The C_O–Cu_i complex in monoclinic hafnia (#14) (charge 0, spin 1/2, on the O site with 4 Hf at a mean 2.20 Å, about C1 symmetry, nucleus: Cu with 1 C at 1.87 Å, 2 O at 1.91 to 1.98 Å and 3 Hf at 2.59 to 2.72 Å, part of the defect, 1.87 Å from the atom with the most spin) was studied in HSE06 hybrid DFT (remark: not checked against measurements; the sign means little, as η is near 1), where its quadrupole coupling eQVzz/h of ⁶³Cu equals 49.1 MHz and its field-gradient asymmetry η equals 0.93.